We ran PBE on the (100) facet of orthorhombic In₃NPAs (space group Imm2, orthorhombic) (thickness t = 6.0 Å) (remark: doubtful: it includes the strain energy of another functional's geometry) and found that its surface energy σ is 0.64 J m⁻². We ran LDA on Sn on the Sc site (Sn(Sc)) (12-fold site) in monoclinic ScBAs₂ (space group Cm, monoclinic) (substitution level 1/9) (remark: doubtful: it includes the strain energy of another functional's geometry) and found that its substitution energy is 3.08 eV. We ran PBE on the (001) facet of rock salt scandium monoantimonide (thickness t = 11.8 Å) and found that its density of states within about 0.2 eV of the Fermi energy is 0.157 states/eV per atom. We ran AM05 on the (10-10) surface of MnFeTe2 (space group P-3m1) (3.5 Å film) and found that its net magnetic moment μ is 1.54 Bohr magnetons per atom. We ran PBEsol on the (112̄0) facet of rhombohedral TaSiC₂ (space group R3m, rhombohedral) (thickness t = 8.0 Å) and found that its work function φ is 4.18 eV. When the (11-20) surface of VWCN (space group R3m) (6.1 Å film) is calculated with PBEsol (remark: doubtful: it includes the strain energy of another functional's geometry), the surface energy σ is 2.46 J m⁻². When Hf3Zr2 (space group C2/m) is calculated with LDA, the calculated VBM–CBM gap is 0.00 eV. When tetragonal barium bismuth antimonide Ba₄BiSb (space group I4mm, tetragonal) is calculated with PET-MAD-S 1.6 (machine-learned potential) (remark: without LO-TO splitting), the maximum zone-center phonon frequency (no LO-TO splitting) is 106 1/cm. We ran GFN1-xTB (tight binding) on a neutral Se vacancy (V(Se)) (next to 3 Ti) in trigonal titanium platinum selenide TiPtSe₄ (space group P3̄m1, trigonal) (24-atom supercell) (remark: doubtful: it relaxed to a cell whose proportions differ from the given one's by over 8%) and found that its density of states within about 0.4 eV of the Fermi energy is 1.008 states/eV per atom. When the (010) facet of orthorhombic Na₂S (disodium sulfide) (space group Pnma, orthorhombic) (thickness t = 8.6 Å) is calculated with PBEsol (remark: doubtful: it includes the strain energy of another functional's geometry), the surface energy σ is 0.42 J m⁻². We ran PBE on a neutral W vacancy (V(W)) (site 3 of 3) in monoclinic tungsten molybdenum nitride W₃MoN₄ (space group Cm, monoclinic) (24-atom supercell) and found that its density of states within about 0.4 eV of the Fermi energy is 0.418 states/eV per atom. When Se on the N site (Se(N)) in rock salt hafnium mononitride (substitution level 1/16) is calculated with optB88-vdW (remark: doubtful: it includes the strain energy of another functional's geometry), the substitution energy is 5.37 eV. When the (100) surface of TiCd (space group P4/nmm) (4.3 Å film) is calculated with PBEsol, the work function φ is 3.89 eV. When the (112̄0) facet of rhombohedral PbSnSSe (space group R3m, rhombohedral) (thickness t = 8.4 Å) is calculated with HSE06@PBE, the EA is 3.34 eV. When a neutral Co vacancy (V(Co)) (site 1 of 2) in monoclinic calcium zirconium cobalt silicide CaZrCo₄Si₄ (space group C2/m, monoclinic) (30-atom supercell) is calculated with PBEsol, the mean outward relaxation of the nearest neighbours around the defect is -0.191 Å and the maximum change in position of a host atom is 0.248 Å. When the (010) facet of orthorhombic WMo intermetallic (space group Pmm2, orthorhombic) (thickness t = 20.0 Å) is calculated with PBE, the work function φ is 4.80 eV. We ran PBE on the (112̄0) facet of trigonal indium gallium aluminum phosphide In₂GaAlP₄ (space group P3m1, trigonal) (thickness t = 4.0 Å) and found that its calculated VBM–CBM gap is 2.05 eV. Experiment gives bulk Al0.25Ga0.25In0.5P (alloy, F-43m) a band gap of 2.25 eV (disordered alloy, at direct-indirect crossover composition). When cubic cesium potassium manganese hydride CsKMnH₆ (space group F4̄3m, cubic) is calculated with r2SCAN, the largest on-site spin moment is 3.149 μ_B. We ran PBE on rhombohedral NiFe intermetallic (space group R3̄m, rhombohedral) and found that its unit-cell edge length a is 2.512 Å and its cell length c is 12.40 Å. We ran r2SCAN on cubic ZrTi₃Pd₄Sn₄ intermetallic (space group P4̄3m, cubic) and found that its enthalpy of formation is -0.69 eV/atom. When the (001) facet of tetragonal TaSi₂ (tantalum disilicide) (space group I4/mmm, tetragonal) (thickness t = 4.1 Å) is calculated with revPBE, the density of states within about 0.2 eV of the Fermi energy is 0.744 states/eV per atom. We ran SevenNet-l3i5 (machine-learned potential) on monoclinic Ni₂GeSi (space group P2₁/m, monoclinic) (remark: without LO-TO splitting) and found that its maximum zone-center phonon frequency (no LO-TO splitting) is 359 1/cm. When the (112̄0) facet of rhombohedral tin silicide SnSi₃ (space group R3m, rhombohedral) (d_slab = 8.1 Å, hydrogen termination) is calculated with r2SCAN, the ionization potential (IP) is 4.80 eV. We ran PBE on the (100) facet of orthorhombic MnPBr (space group Pca2₁, orthorhombic) (thickness t = 11.7 Å) (remark: not the ground state) and found that its ionization potential (IP) is 6.03 eV. When I substituting for Se (site 1 of 3) in HfPtSe3Te (space group Pm) (8.33% I) is calculated with rev-vdW-DF2, the density of states within about 0.4 eV of the Fermi energy is 0.339 states/eV per atom. We ran PET-OMAD-S (machine-learned potential) on CsPbBrCl₂ perovskite (space group P4/mmm, tetragonal) and found that its bulk modulus is 22 GPa. When P on the Te site (P(Te)) (site 1 of 2) in triclinic Mo₂S₃Te (space group P1, triclinic) (substitution level 1/4) is calculated with LDA, the calculated largest gap near E_F is 0.294 eV and the calculated HOMO-LUMO gap is 0.000 eV. When ZrTiO4 (space group P2/c) is calculated with PBE, the unit-cell edge length a is 5.519 Å, the unit cell dimension b is 5.535 Å, the cell length c is 5.829 Å, the density is 4.284 g/cm3, the mean distance to the closest neighbouring atom is 1.963 Å and the interaxial angle β in the conventional cell is 117.8 deg. Measurements on ZrTiO4 (orthorhombic, Pbcn) find a density of 5.15 g/cm³ (theoretical density from unit cell). When θ-CuGa₂ is calculated with r2SCAN, the density of states within about 0.4 eV of the Fermi energy is 0.234 states/eV per atom. We ran r2SCAN on a (010) slab of Th₂SiGe (thickness ≈ 12 Å, indices referred to the ordered cell, Sc substituted for the outermost Th) and found that its density of states within about 0.2 eV of the Fermi energy is 0.772 states/eV per atom. We ran PBEsol on a neutral As vacancy (V(As)) in tetragonal sodium zinc arsenide NaZnAs (space group P4/nmm, tetragonal) (24-atom supercell, referenced to the pure elements) (remark: doubtful) and found that its formation energy is 2.18 eV. When NaH (space group Fm-3m) is calculated with LDA, the calculated VBM–CBM gap is 3.57 eV.